DFT results

[r²SCAN] vanadium aluminum carbide MAX phase (P6₃/mmc), point defect Hf_V, 1 out of 16: substitution energy = 0.34 eV
[PET-OMat-S (machine-learned potential)] TaCr2 (Fd-3m), Ir substituting for Cr, 1 in 16: substitution energy = -0.54 eV
[r²SCAN] gold, point defect In_Au, 1 out of 27 (remark: doubtful): substitution energy = -0.83 eV
[LDA+SOC] tetragonal SnRu₂U₂ (P4/mbm), point defect Pb_Sn, 1 out of 6 (remark: doubtful: it includes the strain energy of another functional's geometry): substitution energy = 0.75 eV
[r²SCAN] scheelite scandium vanadate, point defect Lu_V, 1 out of 8: substitution energy = 2.64 eV
[HSE06] monoclinic PbFrSb (C2/m), point defect Te_Sb, 1 out of 12 (remark: doubtful: it includes the strain energy of another functional's geometry): substitution energy = -0.63 eV
[r²SCAN] monoclinic W₂CuYO₈ (P2/c), point defect Mn_Cu, 1 out of 4: substitution energy = -1.53 eV
[OFR2] trigonal vanadium diboride (P3̄m1), point defect F_B, 1 out of 36 (remark: doubtful: it includes the strain energy of another functional's geometry): substitution energy = 2.80 eV
[r2SCAN+SOC] monoclinic Co₈RhTa₃ (P2/m), point defect Zr_Ta (next to 10 Co and 2 Rh), 1 out of 6 (remark: doubtful: it includes the strain energy of another functional's geometry): substitution energy = 0.28 eV
[PET-OMat-S (machine-learned potential)] In2Ga3Al3P8 (Pm), Pb substituting for Al (site 2 of 3), 1 in 6: substitution energy = 2.12 eV
[r2SCAN+SOC] AlB2-type titanium diboride, point defect Al_Ti, 1 out of 8: substitution energy = 3.57 eV
[r2SCAN+SOC] rhombohedral CuGeAsS (R3m), point defect Ga_Ge, 1 out of 13: substitution energy = -0.93 eV
[r2SCAN+rVV10] tetragonal PbCs₂GeBr₆ (I4/mmm), point defect Cl_Br, 1 out of 18 (remark: doubtful: it includes the strain energy of another functional's geometry): substitution energy = -0.23 eV
[HSE06] trigonal VNb₄C₂N₃ (P3m1), point defect Co_V, 1 out of 4 (remark: doubtful): substitution energy = 2.08 eV
[MACE-MPA-0 (machine-learned potential)] AlB2-type ytterbium diboride, point defect Ga_B, 1 out of 36 (remark: doubtful: it relaxed to a cell whose proportions differ from the given one's by over 8%): substitution energy = 1.04 eV
[r²SCAN] rhombohedral Ti₂Si₂MoC₅ (R3m), point defect Ga_Si (site 2 of 2), 1 out of 8: substitution energy = 1.11 eV
[rMS-RPBEl] tetragonal ZrNi₂Ge₂ (P4/nmm), point defect Ga_Ge (5-fold site), 1 out of 16 (remark: doubtful: it includes the strain energy of another functional's geometry): substitution energy = 0.55 eV
[MACE-MPA-0 (machine-learned potential)] rhombohedral GaZnPdSr (R3m), point defect Ba_Sr, 1 out of 8: substitution energy = 0.14 eV
[MACE-MPA-0+D3(BJ) (machine-learned potential)] tetragonal Ga₂Mg₃Si₃N₈ (P4̄), point defect Sn_Ga (site 1 of 2), 1 out of 4: substitution energy = 1.25 eV
[PET-MAD-S 1.6 (machine-learned potential)] tetragonal Cu₂CaP₂ (I4/mmm), point defect Cl_P, 1 out of 18: substitution energy = -0.28 eV
[r2SCAN-L] tetragonal AgAu₉Mg₂ (P4/mmm), point defect Pb_Mg, 1 out of 4 (remark: doubtful: it includes the strain energy of another functional's geometry): substitution energy = 1.93 eV
[PBEsol] chalcopyrite ZnSnAs2 (I-42d), Au substituting for Zn, 1 in 8: substitution energy = 0.89 eV
[MACE-MPA-0 (machine-learned potential)] Rb2B2Se7 (P-1), Al substituting for B, 1 in 8: substitution energy = -1.53 eV
[HSE06] Au5CuBi (P4/mmm), Ge substituting for Bi, 1 in 4: substitution energy = 0.67 eV